Simulation summary

| compound | symmetry | system | functional | remark | result |
|---|---|---|---|---|---|
| (010) ordered TaW$_{0.5}$Mo$_{0.5}$Si$_4$ surface | Cmm2 | 12.0 Å film | PET-OMAD-S (machine-learned potential) | - | surface formation energy 2.22 J m⁻² |
| Sc2Ge2Te5 | P-3m1 | Ca substituting for Sc, 1 in 8 | PBE | doubtful: it includes the strain energy of another functional's geometry | substitution energy 0.56 eV |
| NiCu | Pm-3m | - | LDA (VWN) | - | electronic density of states near the Fermi level (within about 0.4 eV) 0.995 states/eV per atom; spin polarization P close to the Fermi level -13.87 %; largest local spin magnetic moment μ$_{spin}$ 0.102 μ_B |
| Mo2STe3 | P3m1 | neutral S vacancy, 24-atom cell, from the pure elements | MACE-MPA-0 (machine-learned potential) | doubtful: it includes the strain energy of another functional's geometry | E$_{form}$ 2.86 eV |
| (100) RuAl$_2$ surface | I4/mmm | 15.6 Å film | r²SCAN | - | average nearest-neighbor distance ⟨d$_{NN}$⟩ 2.564 Å; film thickness t from the outermost nuclear positions 14.04 Å; minimum interatomic distance 2.471 Å |
| CaPbTe$_2$ | - | (11-20) film, about 9 Å thick ({110} on the underlying cubic axes), with Se for the outermost Te | HSE06@PBE | - | E$_{vac}$ − E$_{VBM}$ 4.87 eV |
| Ga$_6$P$_5$N | Cm | - | PBEsol | - | E$_f$ -0.22 eV/atom |
| CaCdBiF | P4/nmm | - | r²SCAN | - | lattice constant a 4.384 Å; lattice constant c 9.475 Å |